Compound  Symmetry  System  Theory  Remark  Result
hexagonal diamond Si  P63/mmc  N substituting for Si, under -1.5% of biaxial strain in the (0001) plane, 25% N  GFN1-xTB (tight binding)  -  calculated gap between filled and empty levels 0.000 eV
Al5P2As3  #44  neutral Al on the As site (site 2 of 2), 30-atom cell  r2SCAN  doubtful: the moment doesn't fit the electron count, so bands are partly filled on this k-mesh  calculated gap between filled and empty levels 0.000 eV
GaAlN2  #166  C substitutional on N, 25% C  PBEsol  -  calculated gap between filled and empty levels 0.000 eV
TiSiC2  #156  neutral Ti vacancy (site 3 of 4), 48-atom cell  PBE  doubtful: the moment doesn't fit the electron count, so bands are partly filled on this k-mesh  calculated gap between filled and empty levels 0.000 eV
TiSnS3Se  P3m1  neutral S vacancy (site 2 of 3), under +1.6% of biaxial strain in the (0001) plane, 24-atom cell  HSE06  -  calculated gap between filled and empty levels 0.746 eV; net spin moment of the cell 2 μB; largest spin moment on one atom 0.611 μB
In3Al2PAs4  #8  Se substitutional on As (site 1 of 4), 1 in 12  PBE  -  calculated gap between filled and empty levels 0.000 eV
SnGeSi  #156  neutral Si on the Sn site (next to 1 Ge and 3 Si), 36-atom cell  HSE06  doubtful: the step to a band edge, which was taken from another method's bands, may not hold here  calculated gap between filled and empty levels 0.000 eV
GeSi3  Pmn21  neutral Ge vacancy, under +1.5% of biaxial strain in the (001) plane, 32-atom cell  LAK  -  calculated gap between filled and empty levels 0.000 eV
SiGe  #156  neutral Si vacancy (site 3 of 4), 32-atom cell  GFN1-xTB (tight binding)  -  calculated gap between filled and empty levels 0.000 eV
hexagonal La2O3  P-3m1  N substituting for O (6-fold site), 1 in 18  PBE0@PBE  -  calculated gap between filled and empty levels 2.656 eV; net spin moment of the cell 1 μB; largest spin moment on one atom 0.275 μB
CdZn3O4  P3m1  neutral O vacancy (site 4 of 4), 32-atom cell  LDA  -  calculated gap between filled and empty levels 0.120 eV
Rb2TeS  P3  Bi substituting for Te (site 3 of 3), 1 in 9  HSEsol  -  calculated gap between filled and empty levels 0.811 eV; net spin moment of the cell 1 μB; largest spin moment on one atom 0.448 μB
Ga4Al3As7  #8  neutral Al vacancy (site 1 of 3), 42-atom cell  PBE  -  calculated gap between filled and empty levels 0.000 eV
ZrTiPt2Si2  Pmn21  Ga substituting for Si (next to 4 Pt, 3 Ti and 2 Zr), 1 in 8  PBEsol  -  calculated gap between filled and empty levels 0.000 eV
WMoSe2Te2  #187  Sb substitutional on Se, 25% Sb  HSE06  doubtful: the moment doesn't fit the electron count, so bands are partly filled on this k-mesh  calculated gap between filled and empty levels 0.000 eV; net spin moment of the cell 0.513 μB; largest spin moment on one atom 0.352 μB
rock-salt PbSe  Fm-3m  Bi substituting for Pb, 1 in 16  PBEsol  -  calculated gap between filled and empty levels 0.000 eV
Y3Sc5N8  #25  neutral Sc on the Y site (site 1 of 2), 32-atom cell  optB88-vdW  -  calculated gap between filled and empty levels 0.072 eV
Nb3VC2  #156  -  LDA  -  calculated gap between filled and empty levels 0.000 eV
TaNb3Sb4  #25  -  PBEsol  -  calculated gap between filled and empty levels 0.000 eV
InGaSSe  #156  neutral In vacancy (next to 1 In and 3 S), 48-atom cell  LDA  -  calculated gap between filled and empty levels 0.000 eV
Sc5AlN6  #12  -  PBEsol  -  calculated gap between filled and empty levels 0.048 eV
spinel cadmium selenochromite  -  neutral Cr vacancy, 28-atom cell  LDA  -  calculated gap between filled and empty levels 0.000 eV
Si3Ge2Sn  P3m1  under +1% of biaxial strain in the (0001) plane (on the ordered crystal's own axes)  WC  -  calculated gap between filled and empty levels 0.040 eV
In2PAs  P3m1  -  PBEsol  -  calculated gap between filled and empty levels 0.068 eV
In3GaN4  #156  neutral In vacancy (site 1 of 3), 32-atom cell  PBE  doubtful: the moment doesn't fit the electron count, so bands are partly filled on this k-mesh  calculated gap between filled and empty levels 0.000 eV
Cd3Hg3S2Se4  #156  Sb substitutional on Se (site 2 of 4), 25% Sb  LDA  -  calculated gap between filled and empty levels 0.000 eV
InGaSeTe  #160  under +1% of biaxial strain in the (0001) plane (on the ordered crystal's own axes)  HSE06@PBE  -  calculated gap between filled and empty levels 0.182 eV
InAlO3  #160  neutral Al vacancy, 35-atom cell  PBE0+D3(BJ)  -  calculated gap between filled and empty levels 2.279 eV; net spin moment of the cell 3 μB; largest spin moment on one atom 0.657 μB
GeSb2SeTe3  #160  -  rev-vdW-DF2  -  calculated gap between filled and empty levels 0.186 eV
HfSnS2Se2  P2/m  neutral S-on-Sn antisite, 24-atom cell  LDA  -  calculated gap between filled and empty levels 0.141 eV
Al2NP  #160  neutral interstitial H atom, 28-atom cell  PBEsol  -  calculated gap between filled and empty levels 0.000 eV; calculated widest gap near the Fermi level 0.292 eV
CdZnO2  #160  Ga substitutional on Cd, 1 in 7  PBE  -  calculated gap between filled and empty levels 0.000 eV